Calculated properties

[PBEsol on r2SCAN+rVV10 geometries] lanthanum replacing hafnium paired with a vacancy of oxygen at the 180-degree domain wall on (010) in polar orthorhombic (Pca21) Hf0.5Zr0.5O2, charge state +1, 3-fold O site, defect positions (0, 0, 0) and (-0.25, -0.25, -0.25) in the cell of the nonpolar parent phase, alternating cation layers along c, tetragonal pattern and polar-layer registry preserved, 1 defect/53 Å² of wall (remark: not checked against measurements; the defect's form is only metastable; uncorrected for its images' field, which can attract the wall; the defect changes its form as the wall passes): size of its energy difference between the two domains = 0.269 eV
[r2SCAN+rVV10] O vacancy at the 180° domain wall on (010) in polar orthorhombic (Pca2₁) Hf0.5Zr0.5O2, tetragonal displacement pattern kept, polar layers unshifted, cations ordered on alternate (001) planes, +2 charge state, defect at (x, y, z) = (0.25, 0.25, 0.25) of the nonpolar parent cell, 4-fold O site, areal defect density 1/(53 Å²) on the wall (remark: not checked against measurements; uncorrected for its images' field, which can attract the wall): size of its energy difference between the two domains = 0.071 eV
[r2SCAN on r2SCAN+rVV10 geometries] Al in place of Zr paired with a vacancy of O at the 180° domain wall on (100) in polar orthorhombic (Pca21) ZrO2, with the tetragonal pattern reversed and the polar layers in register, charge +1, defect at (0, 0, 0) and (0.25, -0.25, -0.25) of the non-polar parent's cell, 3-fold O site, one defect per 51 Å² of wall (remark: not checked against measurements; the defect partly reverses its neighbours; the defect changes its form as the wall passes; uncorrected for its images' field, which can attract the wall): size of its energy difference between the two domains = 0.403 eV
[PBEsol on r2SCAN+rVV10 geometries] N(O) substitutional point defect at the 180° domain wall with (100) wall plane in FE orthorhombic Pca2_1 Hf0.5Zr0.5O2, with the tetragonal pattern reversed and the polar layers in register, cations ordered in planes that alternate along c, charge -1, defect at (0.25, 0.75, 0.25) of the non-polar parent's cell, 3-fold O site, one defect per 51 Å² of wall (remark: not checked against measurements; uncorrected for its images' field, which can attract the wall): size of its energy difference between the two domains = 0.004 eV
[r2SCAN on r2SCAN+rVV10 geometries] aluminum replacing hafnium paired with a vacancy of oxygen at the 180-degree domain wall on (100) in polar orthorhombic (Pca21) Hf0.5Zr0.5O2, tetragonal pattern inverted, polar layers in registry, alternating-layer cation order along c, q = +1, defect sites (0, 0, 0) and (-0.25, -0.25, 0.25) in the nonpolar reference cell, 3-coordinate O site, 1 complex per 51 Å² of DW (remark: not checked against measurements; uncorrected for its images' field, which can attract the wall): size of its energy difference between the two domains = 0.020 eV